Simulation summary

rev-vdW-DF2 gives a single Br-for-Pd substitution in the uppermost atomic plane of Pd(111) (bromine relaxes away from the ideal site) (remark: this method missed its lab check on pure metals) a Br-for-Pd substitutional energy with μ(Br) = E(HBr, gas) − ½E(H2, gas) and μ(Pd) = E(solid Pd) per atom of -0.63 eV and an impurity segregation energy, E(this site) − E(same site type 4.5 Å deep) of -2.04 eV. PBEsol gives the band of the Si-H stretch of SiH bonded to four Si (one mode per cell) at the reacting site after the step SiH3CH3(g) → SiH2CH3* + H* (at an adatom and the nearest rest atom (bare Si and bare Si)) on clean Si(111)-2×2 with adatoms (1.5 nm² surface cell) (remark: not checked against measurements; the product may have lower forms) an IR intensity per cell with the field normal to the surface of 47 km/mol. r2SCAN predicts that an O atom (bonded to 2 In, 1 Ga and 1 Zn at 1.90 to 2.22 Å) in reduced-density amorphous InGaZnO4 (ρ = 5.53 g cm⁻³) (quenched structure 6, no defects) (remark: such values missed their lab check; a learned potential made the glass) has a ¹⁷O quadrupole coupling C_Q (eQV_zz/h) of 2.86 MHz and a quadrupolar asymmetry parameter η_Q of 0.66. transition-state theory on ωB97M-V//r²SCAN+rVV10 with a CCSD(T) cluster correction gives the etch step (*O)2Si(OH)2 + COF2(g) → (*O)2SiF(OH) + COF(OH)(g) (COF2 replacing OH) on α-quartz SiO2(0001) with 9.7 geminal silanols per nm² (1.44 nm² cell) (remark: r2SCAN+rVV10 missed its lab check on barriers) a log10(rate/s⁻¹) per free site, from the gas at 1 Torr and 25 °C of -17.8, a log10(rate/s⁻¹) per free site, from the gas at 1 Torr and 250 °C of -10.1, a log10(rate/s⁻¹) per free site, from the gas at 1 Torr and 600 °C of -5.9, a log10(k/s⁻¹) from the adsorbed state at 25 °C of -11.8, a log10(k/s⁻¹) from the adsorbed state at 250 °C of -2.3 and a log10(k/s⁻¹) from the adsorbed state at 600 °C of 2.7. r²SCAN on r²SCAN+rVV10 geometries predicts that intact adsorbed SOCl2 on clean RuAl(110) (θ = 1.00 nm⁻²) (remark: partly dissociated, with a bond stretched by over 18%; at best metastable, as a reacted form is lower) has a work function with the adsorbate present of 5.16 eV. PBEsol on r²SCAN+rVV10 geometries predicts that a free-standing (-111) film of 6 cation layers cut from monoclinic (P21/c) Hf0.5Zr0.5O2 (Hf and Zr in alternate planes, bare, doped with 1 Ge for Hf per 44 Å² cell, dopants in the middle layers) (remark: not checked against measurements) has a Ge doping energy ΔE with uptake of GeO2 (rutile) and release of HfO2 (monoclinic) of 1.026 eV per Ge and an absolute difference in vacuum-level step between the doped and undoped films of 0.02 eV. r2SCAN predicts that an O atom (bonded to 3 In and 1 Ga; 3.65 Å from the defect) at interstitial H (charge +1; as a hydroxyl; nearest metals In at 2.7 Å, In at 2.7 Å, In at 2.8 Å, In at 3.2 Å and Ga at 3.4 Å) in amorphous In-Ga-Zn-O (In:Ga:Zn = 2:1:1) (remark: not checked against measurements; a learned potential made the glass; without the cell's charged background, about 0.2 eV higher per unit of positive charge; with the core hole its sign may differ) has an initial-state O 1s core-level shift (CLS) from the mean O binding energy in the defect-free film of 0.42 eV and an initial-state O 1s core-level binding energy shift relative to the same atom in the defect-free structure of 0.25 eV. rev-vdW-DF2 gives CH3C* dissociation to CH2C* + H* at the (10-11) surface of ruthenium (remark: not checked against measurements) an energy change of the surface reaction, each species adsorbed on its own of 0.04 eV.